{"formula": "fluorine interstitial (F_i) in amorphous InGaZnO4", "case": "charge -1, as a fluoride ion, with F bonded to Zn at 2.03 Å, Zn at 2.06 Å, In at 2.23 Å", "xc": "r2SCAN", "remark": "a learned potential made the glass", "highest harmonic wavenumber of the defect's atoms, with the host held [cm-1]": 390, "Bader charge of that F [e]": -0.79}